First-principles data

ScMgPt₂Al (I4̄m2, #119); DFT-LDA; cell volume per atom 17.2 Å^3/atom
Mg₃Au₂Cu (Cmmm, #65); r²SCAN+rVV10; ΔEf -0.40 eV/atom
Sc₃VO₄Br₄ (Fmm2, #42), under an applied pressure of 3 GPa; vdW-DF2; cell volume per atom 19.7 Å^3/atom
Co3Nb2O8 (P-1); GGA-PBEsol; bulk modulus B0 180 GPa
MgCuZn2Se4 (I-42m), on the lattice of MgAgZn2Se4; HSE; lowest optical phonon frequency at Γ (imaginary shown as negative) 63.44 cm^-1
half-Heusler TaRhSn; DFT-LDA; cell volume per atom 18.7 Å^3/atom
SrRhGa (P4/nmm); DFT-LDA; cell volume per atom 22.2 Å^3/atom
TiAgB (Cmcm, #63), -1.2% biaxial strain parallel to (100); r²SCAN; computed bandgap 0.00 eV